Calculated properties

homogeneous gas-phase silylation step Mo(CH2CHCH2)4 + SiH4 → Mo(CH2CHCH2)3(SiH3) + CH3CHCH2 by PW6B95-D3(BJ)//ωB97X-D3(BJ) (remark: not checked against measurements; part of the path wasn't followed, so the barrier may be higher) => enthalpy barrier at 298 K with respect to the free reactants on the singlet potential energy surface 101.3 kJ/mol
protolysis reaction RhF6(g) + HN(CH3)2(g) → Rh(N(CH3)2)F5(g) + HF(g) by PBE0-D3(BJ)//ωB97X-D3(BJ) (remark: the same calculation in ωB97M-V missed its lab check on activation energies) => enthalpy of activation at 298 K relative to the separated reactants on the quartet path -106.9 kJ/mol
protolysis reaction TiBr4(g) + CH3C(O)OH(g) → Ti(CH3C(O)O)Br3(g) + HBr(g) by ωB97M-V//ωB97X-D3(BJ) (remark: this method missed its lab check on activation energies) => enthalpy barrier at 298 K with respect to the free reactants on the singlet potential energy surface 6.5 kJ/mol
the gas-phase protolysis Ti(CH3)Cl3 + H2O2 → Ti(CH3)(OOH)Cl2 + HCl by ωB97M-V//ωB97X-D3(BJ) (remark: this method missed its lab check on activation energies) => enthalpy barrier at 298 K with respect to the free reactants on the singlet potential energy surface 21.4 kJ/mol
protonolysis reaction WO(NH2)3Cl(g) + NH3(g) → WO(NH2)4(g) + HCl(g) by PW6B95-D3(BJ)//ωB97X-D3(BJ) (remark: the same calculation in ωB97M-V missed its lab check on activation energies; the saddle lies below the separated products) => enthalpy barrier at 298 K with respect to the free reactants on the singlet potential energy surface 66.1 kJ/mol
protolysis reaction RhCl3(g) + CH3C(O)OH(g) → Rh(CH3C(O)O)Cl2(g) + HCl(g) by PBE0-D3(BJ)//ωB97X-D3(BJ) (remark: the same calculation in ωB97M-V missed its lab check on activation energies; a ground state's spin is unsure) => 298 K activation enthalpy for the triplet channel measured from the separated-reactant asymptote -34.1 kJ/mol
gas-phase ligand exchange Sn(CH3)4 + Si(CH3)3(N(CH3)2) → Sn(N(CH3)2)(CH3)3 + Si(CH3)4 by r2SCAN-D4//ωB97X-D3(BJ) (remark: not checked against measurements) => enthalpy barrier at 298 K with respect to the free reactants on the singlet potential energy surface 201.1 kJ/mol
protonolysis reaction WCl6(g) + CH3SH(g) → W(CH3S)Cl5(g) + HCl(g) by CCSD(T)//ωB97X-D3(BJ) (ωB97X-V for some structures) (remark: the same calculation in ωB97M-V missed its lab check on activation energies; its basis overbinds saddles with such heavy atoms, so the barrier is probably too low) => enthalpy barrier at 298 K with respect to the free reactants on the singlet potential energy surface 80.6 kJ/mol
the gas-phase protolysis Ta(CH3)3ClI + HI → Ta(CH3)3I2 + HCl by CCSD(T)//ωB97X-D3(BJ) (remark: the same calculation in ωB97M-V missed its lab check on activation energies; its basis overbinds saddles with such heavy atoms, so the barrier is probably too low) => enthalpy barrier at 298 K with respect to the free reactants on the singlet potential energy surface 50.7 kJ/mol
gas-phase ligand exchange Mo((CH3)3CN)2(N(CH3)2)2 + SiH2Cl2 → Mo((CH3)3CN)2(N(CH3)2)Cl + SiH2ClN(CH3)2 by PW6B95-D3(BJ)//ωB97X-D3(BJ) (remark: not checked against measurements) => enthalpy barrier at 298 K with respect to the free reactants on the singlet potential energy surface -14.3 kJ/mol
protonolysis reaction RuO(NH2)2F2(g) + NH3(g) → RuO(NH2)3F(g) + HF(g) by r2SCAN-D4//ωB97X-D3(BJ) (ωB97X-V for some structures) (remark: the same calculation in ωB97M-V missed its lab check on activation energies) => enthalpy barrier at 298 K with respect to the free reactants on the singlet potential energy surface 14.5 kJ/mol
gas-phase ligand exchange between ReCl5 and SiH(CH3)3 to form ReHCl4 and SiCl(CH3)3 by r2SCAN-D4//ωB97X-D3(BJ) (remark: not checked against measurements; strong spin-orbit coupling is left out) => 298 K activation enthalpy for the triplet channel measured from the separated-reactant asymptote 13.0 kJ/mol